[HSE06 hybrid DFT] V_O + 2H defect close to the orthorhombic Hf0.5Zr0.5O2(100)/amorphous SiO2 interface, 1.8 Å into the orthorhombic Hf0.5Zr0.5O2 from interface 1 (remark: one site in one model; a metastable level; a nearby site is lower; a lower state of another sort isn't counted; this method missed its lab check): (+2/+1) charge transition level above the VBM of orthorhombic Hf0.5Zr0.5O2 = 4.62 eV